## cubic Y₂O₃ in Ia-3, #206, Bi replacing Y (BiY), most stable configuration of each charge state
DD-r2SCAN results
remark: its two charges lie on unlike sites or axes; not checked against measurements
E(0/2-) - E_VBM: 5.37 eV
pressure coefficient of the (0/-2) charge transition level with respect to the valence band edge: 36 meV/GPa
pressure coefficient of the (0/-2) transition level relative to the conduction band, as depth below the CBM: -7 meV/GPa

## CHC(C)CHCHC adsorbed on Al-terminated Ni2Al3(10-11)
optB88-vdW//rev-vdW-DF2 results
remark: the same calculation in rev-vdW-DF2 missed its lab check
ΔE_form (ref. CH₄(g) and H₂(g)): 6.93 eV

## Langmuir–Hinshelwood step H₂O* + F* → HF* + OH* on the (111) surface of Rh precovered with 11.9 F per nm², surface cell area 1.01 nm²
harmonic transition-state theory on r2SCAN+rVV10//rev-vdW-DF2 results
remark: the same calculation in rev-vdW-DF2 missed its lab check on clean surfaces' barriers; an adsorbed state may be short-lived; the barrier may be too low, as DFT didn't follow the whole path; the slab's lower magnetic state isn't used
log10 of the site-normalized backward rate constant in s⁻¹ at unit coverages, 300 °C: 3.9

## GB diffusion of O in fcc Ag, Σ9 (221)[1-10] symmetric tilt boundary
RPBE results
remark: the same calculation in r2SCAN missed its lab check
relative energy of substitutional O, referenced to the most stable O state there: 0.27 eV
relative energy of interstitial O, referenced to the most stable O state there: 0.00 eV

## α-quartz SiO2 in P3221, Ge on Si's site next to a vacancy of O, net spin 1 μB at charge -1 and 0 μB at charge -2
HISS results
remark: the same atoms are lower as another defect; such values missed their lab check
emission linewidth at 0 K for hole capture by the -2 charge state: 0.60 eV

## loss of one H atom from adsorbed CH₃CH₂I to the Mo(110) surface, leaving CH₃CHI* and H*, at a C₆H₆ precoverage of 1.7 per nm², surface cell area 1.75 nm²
harmonic transition-state theory on rev-vdW-DF2 results
remark: this method missed its lab check on clean surfaces' barriers; any barrier to entering the layer is left out; only an estimate, as no saddle converged; may be too fast, as any rise to the separated fragments isn't counted; a reactant or product has no intact minimum; further bonds break past the saddle
log10(reaction probability per collision from the gas) at 300 °C, site blocking by the layer ignored: 0.0

## gas-phase TS for protolytic formation of Rh(CH₃O)F₅ from RhF₆ and CH₃OH with release of HF, quartet path
ωB97X-D3(BJ) results
remark: a structure keeps a stray imaginary mode
H···F separation in the nascent bond: 0.95 Å
Mayer bond order of the incipient H···F bond: 0.88

## initially bare Al(110), then modified (added F: 8.9 per nm²), recoil ejection of AlF from the surface, kick along the outward normal to the group AlF as a whole with ligands that it shared with its neighbours, which has 7 Al-Al and 1 F-Al bonds to the surface and whose Al lies 4.31 Å below the highest atom, 0.90 nm² cell at 0 K, one trajectory after a recoil of 6.032 eV
r2SCAN molecular dynamics results
backward pull on the AlF unit 10.34 fs into the trajectory: 4.31 eV/Å
backward pull on the AlF unit 25.31 fs into the trajectory: 3.56 eV/Å
backward pull on the AlF unit 43.96 fs into the trajectory: 1.67 eV/Å
backward pull on the AlF unit 69.39 fs into the trajectory: 0.64 eV/Å
backward pull on the AlF unit 102.06 fs into the trajectory: 0.37 eV/Å
backward pull on the AlF unit 144.56 fs into the trajectory: 0.34 eV/Å

## RuAl in Pm-3m, #221, O–vacancy complex (Oᵢ–Vac_{Ru}), in a hole beside the vacant site
r²SCAN results
point-defect relaxation volume from a 216-site supercell calculation: 5.7 Å3
d_min(defect–Al): 1.78 Å
O defect to vacant-site-center distance: 2.05 Å
Q_Bader(O), defect atom: -1.48 e

## amorphous gallium-zinc oxide (1:1 Ga:Zn), Ga atom (bonded to 4 O; 3.91 Å from the defect) at an O vacancy holding one H (charge +1; as H on metal; the missing O was bonded to 2 Ga and 1 Zn; nearest metals Ga at 1.8 Å, Zn at 2.0 Å, Ga at 3.1 Å, Ga at 3.5 Å and Zn at 3.6 Å)
r²SCAN results
remark: such values missed their lab check; a learned potential made the glass
⁷¹Ga quadrupole coupling constant (C_Q): 24.4 MHz
quadrupolar asymmetry: 0.85

## alpha-AlF₃ (01-12), 6-fold coordinated site, reaction Al* + 3 F* + TMEDA(g) → Al vacancy + AlF3(TMEDA)(g) (TMEDA = tetramethylethylenediamine) at a top Al atom (originally bonded to 6 F), 1.92 nm² surface cell
rev-vdW-DF2//r2SCAN+rVV10 results
remark: not checked against measurements
ΔE_rxn per atom removed (overall reaction): 2.82 eV

## Si3N4 on the polar faces of Al0.25Ga0.75N, interstitial H (charge +1; 4.7 Å into the amorphous Si3N4 from the interface at the N face (000-1) of Al0.25Ga0.75N; nearest its centre are H at 0.0 Å, N at 1.0 Å and N at 1.9 Å) in a stack
PBEsol on HSE06 geometries results
remark: atoms' shifts narrowly missed their lab check; one small model of the interface
change in initial-state Si 2p binding energy caused by the defect at one atom 3.3 Å from its centre: 0.37 eV
defect-induced ΔEB(N 1s) (initial state, one atom 3.4 Å from the defect center, lower of 2 distinct values there): 0.30 eV
change in N 1s binding energy on introducing the defect (initial-state model, single atom, higher in value of 2 kinds of site 3.4 Å from the defect centre): 0.45 eV

## In₂O₃ (amorphous), O atom (bonded to 4 In at 2.11 to 2.23 Å), melt-quench model no. 6, without defects
r²SCAN results
remark: such values missed their lab check; a learned potential made the glass
¹⁷O QCC (C_Q): 2.29 MHz
quadrupolar asymmetry: 0.08

## hexagonal La₂O₃, Ge–Si complex (GeLa–SiLa), charge 0, C1 but nearly Cs symmetry, local vibrational mode: the highest of 4 found about its light atoms, mainly a stretch of O-Si
PBEsol at r2SCAN's lattice results
remark: its lab check passed, but had no case like this
harmonic wavenumber: 851 cm^-1

## near-interface V_C at Al₂O₃/4H-SiC(0001), interface 2: Al₂O₃ on the (000-1) C-polar face of 4H-SiC, site 5.9 Å into the 4H-SiC, 4 Si neighbours
HSE results
remark: one site in one model; this method missed its lab check; includes rebonding
ΔQ between the relaxed geometries of charge states 0 and -2: 4.7 amu^½ Å

## the gas-phase dissociative electron attachment e⁻ + B(NH2)(NHtBu)2 → B(NH2)(NHtBu)⁻ + NHtBu
r2SCAN-D4//ωB97X-D3(BJ) results
remark: not checked against measurements
0 K thermochemical limit for the reaction: 4.58 eV

## clean W(110), surface W atom (bonded to 10 W, and to C of the adsorbate; level with the adsorbate-free surface's top heavy atom) beside the adsorbed product of the step AlMe2(OiPr) → AlMe(OiPr)* + Me*, 0.88 nm⁻² coverage
PBEsol ΔSCF on r2SCAN+rVV10 geometries results
remark: its lab check passed, but had no case like this; the product may have lower forms
W 4f7/2 BE (vs. EF, one-point calibration to experiment): 31.18 eV
W 4f7/2 binding energy shift relative to the substrate peak: -0.21 eV

## Os in P6₃/mmc, #194, free-standing 3.01 nm thick (11-20) film, number of atomic layers N = 22
PBEsol on rescaled r2SCAN geometries results
remark: functionals differ widely on its moments
g(EF), electronic density of states per atom at the Fermi level: 0.810 states/(eV atom)

## anatase TiO₂ in I4₁/amd, #141, N–N complex (NO–NO), charge +1, spin 1/2, about Cs symmetry, nucleus: O with 3 Ti at 1.93 to 1.95 Å, 3.08 Å from the atom with the most spin, mean of 2 alike
r2SCAN on HSE06 geometries results
remark: this charge is never the stable one; in a test radical the isotropic part was over 25% off the all-electron value
¹⁷O Fermi contact term: -1.97 MHz
axial component of the ¹⁷O hyperfine tensor, (A∥ − A_iso)/2: -0.98 MHz

## Ru(0001), with a quarter layer of O in hcp hollows (2×2), band of the antisymmetric Ru-O stretch of O bonded to three Ru and Si (one mode per cell) at the reacting site after the step SiMe3(NMe2) → SiMe3* + NMe2*, cell area 1.0 nm²
rev-vdW-DF2 results
remark: such values missed their lab check in r2SCAN+rVV10; the product may have lower forms
harmonic wavenumber: 319 cm^-1

## AlN, Hf–H complex (Hf_{Al}–Hᵢ), charge -1, C1 symmetry, local vibrational mode: the highest of 3, mainly a stretch of Hf-H
r²SCAN results
change in harmonic wavenumber upon deuteration at the defect's H site: -530.1 cm^-1
harmonic isotopic frequency ratio ω_H/ωD (D substituted for the H atom of the defect): 1.403

## GaN, F–H complex (Fᵢ–Hᵢ), M_tot = 0 μ_B at q = +2, M_tot = 1 μ_B at q = +1
DD-r2SCAN results
remark: the same atoms are lower as another defect; it has rearranged away from the named sites; one vibration describes it poorly; from an extrapolated curve; such values missed their lab check
Huang–Rhys S of the final charge state +2 after a vertical transition at the geometry of charge state +1: 55
Huang–Rhys S of the final charge state +1 after a vertical transition at the geometry of charge state +2: 130

## beta-Ga₂O₃, Be–S complex (BeGa–SO), most stable configuration of each charge state
DD-r2SCAN results
remark: its two charges lie on unlike sites or axes; not checked against measurements
E(3+/1+) - E_VBM: 2.39 eV
pressure coefficient of the (+3/+1) charge transition level with respect to the valence band edge: -25 meV/GPa
pressure coefficient of the (+3/+1) transition level relative to the conduction band, as depth below the CBM: 70 meV/GPa

## a-InGaZnO₄ cooled at a rate of 270 × 10¹² K/s, Ga atom (bonded to 4 O; to 5 O without the defect; 1.95 Å from the defect) at an O vacancy (charge +2; the missing O was bonded to 1 In and 2 Ga; nearest metals Ga at 2.0 Å, In at 2.1 Å, In at 2.8 Å, Ga at 3.0 Å and Ga at 3.1 Å)
r²SCAN results
remark: such values missed their lab check; a learned potential made the glass
⁷¹Ga quadrupole coupling constant (C_Q): -20.0 MHz
quadrupolar asymmetry: 0.70

## CoH(PF₃)₄/SiH₃CH₃ thermal ALD of CoSi₂ (CoH(PF₃)₄ dosed first) on Si-terminated CoSi₂(111), doses: 10 Pa for 2 s then 100 Pa for 10 s, with 5 s purges
a mean-field microkinetic model on optB88-vdW//rev-vdW-DF2 (worse than guessing on published processes) results
remark: this model missed its lab check; growth from the precursor alone may be false; saturation is unsure, as dense layers rebuild the surface; no growth of CoSi2, with solid C favoured; that may be false, as this functional puts deposition too far uphill
net Co GPC at 100 °C: 0.00 atoms/nm²
net Si GPC at 100 °C: 0.00 atoms/nm²
net Co GPC at 200 °C: 0.00 atoms/nm²
net Si GPC at 200 °C: 0.00 atoms/nm²
net Co GPC at 300 °C: 0.00 atoms/nm²
net Si GPC at 300 °C: 0.00 atoms/nm²

## gaseous SbH2(NCO), name: dihydrido(isocyanato)antimony
G0W0@ωB97X-D3(BJ)//ωB97X-D3(BJ) results
remark: not checked against measurements
vertical ionization energy from occupied level 8 (counted from the HOMO, degenerate levels as one): 20.0 eV
vertical ionization energy from occupied level 9 (counted from the HOMO, degenerate levels as one): 28.6 eV
vertical ionization energy from occupied level 10 (counted from the HOMO, degenerate levels as one): 33.6 eV

## amorphous InGaZn₄O₇ with an amorphous HfO₂ overlayer, O atom (bonded to 1 Ga at 1.86 Å, 2 Zn at 1.99 to 2.11 Å and 1 Hf at 2.31 Å; 2.9 Å from the defect's centre; 0.8 Å into the amorphous InGaZn4O7 from the interface) at an O vacancy with 2 N in place of 2 O beside it (charge +2; 0.8 Å into the amorphous InGaZn4O7 from the interface) in a stack
PBEsol ΔSCF on HSE06 geometries results
remark: atoms' shifts narrowly missed their lab check; one small model of the interface; includes a wider rearrangement of the stack; atoms move off their sites
O 1s binding energy shift relative to the average inside the defect-free amorphous InGaZn₄O₇: 0.15 eV
initial-state O 1s CLS vs. the mean line of the defect-free a-InGaZn₄O₇ interior: 0.01 eV
ΔBE(O 1s), final-state component, w.r.t. avg. BE inside defect-free a-InGaZn₄O₇: 0.14 eV

## amorphous multicomponent oxide with In, Ga and Zn cations in a mole ratio of 1:1:4, O atom (bonded to 3 In; 3.96 Å from the defect) at interstitial H (charge -1; as H on metal; nearest metals Zn at 1.7 Å, In at 2.0 Å, Zn at 2.8 Å, In at 3.3 Å and Zn at 3.4 Å)
HSE06 on r2SCAN geometries results
remark: such values missed their lab check; a learned potential made the glass; usually not the lowest form at this charge
¹⁷O QCC (C_Q): 4.06 MHz

## gaseous Zr(CH3CH(CH3)O)F3
ωB97X-D3(BJ) results
electric dipole moment: 3.45 D

## RhAl in Pm-3m, #221, vacancy-mediated Zn diffusion, substituting for Al, as a complex with a vacant Al site
PBEsol on r2SCAN geometries results
remark: not checked against measurements
Eb(solute–vacancy), with Eb > 0 for attraction: -0.08 eV

## GaP:Se (F-43m, N_Se = 3.9×10²⁰ cm⁻³, 1.56% of P sites), neutral dopants on a regular lattice, r2SCAN cell of the dopant-free crystal, SOC off
TASK on r2SCAN geometries results
remark: not checked against measurements; the sampled k-points may miss some valleys
Fermi level position above the CBM: 0.142 eV

## amorphous multicomponent oxide with In, Ga and Zn cations in a mole ratio of 2:1:2, 28 In atoms, melt-quench model no. 7, without defects
HSE06 on r2SCAN geometries results
remark: such values missed their lab check, which had only other elements; a learned potential made the glass
mean absolute ¹¹⁵In quadrupolar coupling constant C_Q over all sites: 223 MHz
average absolute ¹¹⁵In NQCC (C_Q) across the 3 sites bonded to 4 O atoms: 259 MHz
average absolute ¹¹⁵In NQCC (C_Q) across the 9 sites bonded to 5 O atoms: 242 MHz
average absolute ¹¹⁵In NQCC (C_Q) across the 16 sites bonded to 6 O atoms: 204 MHz